Simulation summary

r²SCAN+SOC run on tetragonal Pd₂TiMgSb₂ in I4̄2d finished: spin-orbit split-off energy = 0.12 eV, valence-band spin splitting = 0.00 meV, α (VB spin splitting) = 0.06 eV Å, spin-splitting energy ΔE (CB) = 0.00 meV
r²SCAN+rVV10 run on monoclinic RhNb₂Te₆ in C2/m finished: g(EF) = 0.46 per eV per atom
r²SCAN run on rhombohedral Al₂CaSb₂O₇ in R32 finished: mean net atomic charge of Ca from Bader analysis = 1.69 e, mean net atomic charge of Al from Bader analysis = 2.56 e, mean net atomic charge of Sb from Bader analysis = 1.87 e, mean net atomic charge of O from Bader analysis = -1.51 e
r²SCAN run on tetragonal SnPdPt₂ in P4/mmm finished: calculated band gap Eg = 0.0 eV
r²SCAN run on Sc3Fe2Ge3 in Cmcm finished: minimum Fe–Ge interatomic distance = 2.36 Å, minimum Sc–Ge interatomic distance = 2.77 Å
r²SCAN+rVV10 run on monoclinic C₁₆H₁₄N₂O₄Pb in C2/c finished: energy spacing of the two uppermost valence bands = 0.27 eV
r²SCAN run on monoclinic HfScY₂N₄ in P2/m finished: PDOS(EF) of yttrium 4d orbitals per eV per atom of Y = 0.23, PDOS(EF) of scandium 3d orbitals per eV per atom of Sc = 0.20, PDOS(EF) of hafnium 5d orbitals per eV per atom of Hf = 0.25, PDOS(EF) of nitrogen 2p orbitals per eV per atom of N = 0.051
r²SCAN run on Sr2GaSbS5 in Cmc21 finished: mass per unit volume = 4.02 g/cc
r²SCAN run on Ir4PdIn5 in P4/mmm finished: minimum Ir–In interatomic distance = 2.79 Å, minimum Pd–In interatomic distance = 2.85 Å
r²SCAN+U run on orthorhombic MnBaCsO₄ in Pnma finished: Cs 5p orbital occupancy per atom = 5.9, normalized first moment of the occupied Cs 5p projected density of states about the VBM = -7.40 eV, Ba 5p orbital occupancy per atom = 5.9, normalized first moment of the occupied Ba 5p projected density of states about the VBM = -11.58 eV, Mn 3d orbital occupancy per atom = 4.8, normalized first moment of the occupied Mn 3d projected density of states about the VBM = -4.29 eV
r²SCAN run on Mg3Ag2In3 in R32 finished: calculated band gap Eg = 0.0 eV
r²SCAN+rVV10 run on Na2OsBr6 in P21/c finished: Néel point = 11 K, T_ord (mean field) = 28 K, paramagnetic Curie temperature θp = -2.4 K, spin-wave bandwidth = 13 meV, fastest spin-wave speed = 4.5 km s⁻¹
r²SCAN run on trigonal Sn₂Pd₄Ti₃ in P3̄m1 finished: ρλ product along the least favorable axis = 42.9 ×10⁻¹⁶ Ω m², current spin polarization = 41 %
r²SCAN run on tetragonal Zn₄ScSr₃ in P4/mmm finished: Sc 3d orbital occupancy per atom = 2.1, mean energy of the filled scandium 3d states measured from the Fermi level = -1.29 eV, Zn 3d orbital occupancy per atom = 10, mean energy of the filled zinc 3d states measured from the Fermi level = -7.23 eV
r²SCAN run on tetragonal Pd₅Sc₄La in P4/mmm finished: L* value = 74, CIELAB a* = 2, CIELAB yellow-blue coordinate b* = 15, C*ab = 15
r²SCAN run on tetragonal AlFe₄ in I4/m (remark: elastically unstable) finished: elastic stiffness C11 = 204 GPa, elastic stiffness C12 = 148 GPa, elastic stiffness C13 = 104 GPa, elastic stiffness C33 = 233 GPa, elastic stiffness C44 = 70.0 GPa, elastic stiffness C66 = 93.5 GPa
r²SCAN+U run on orthorhombic NiF₂ in Pbcn finished: minimum Ni–F interatomic distance = 2.00 Å
r²SCAN+rVV10 run on KAgHgCl4 in P21/m finished: minimum Hg–Cl interatomic distance = 2.43 Å, minimum Ag–Cl interatomic distance = 2.54 Å, minimum K–Cl interatomic distance = 3.06 Å
r²SCAN+rVV10 run on LiC5H3O2N4·2H2O in P1 finished: C 2p orbital occupancy per atom = 2.1, normalized first moment of the occupied C 2p projected density of states about the VBM = -6.02 eV, O 2p orbital occupancy per atom = 4.9, normalized first moment of the occupied O 2p projected density of states about the VBM = -4.20 eV, N 2p orbital occupancy per atom = 3.6, normalized first moment of the occupied N 2p projected density of states about the VBM = -5.07 eV
r²SCAN+rVV10 shifted to the HSE06 gap run on hexagonal OsFr₂O₃ in P6₃/mmc finished: no(589 nm) = 1.87, n (E ∥ c, λ = 589 nm) = 1.82
r²SCAN run on Ba2Fe2Si2C in C2/m finished: modulus of rigidity (G) = 28.8 GPa, E = 71.1 GPa, Poisson's ratio σ = 0.23, mass per unit volume = 4.98 g/cc, bulk modulus (K) = 43.6 GPa, universal elastic anisotropy (AU) = 0.89
r²SCAN run on orthorhombic InSr₂Ge in Amm2 finished: ρλ product along the least favorable axis = 342 ×10⁻¹⁶ Ω m²
r²SCAN run on tetragonal Rh₂NiYB in P4/mmm finished: L* value = 82, CIELAB a* = -4, CIELAB yellow-blue coordinate b* = 8, C*ab = 9
r²SCAN run on rhombohedral Ba₈AsP₃Cl₄ in R3̄m finished: r2SCAN band gap without spin-orbit coupling = 1.34 eV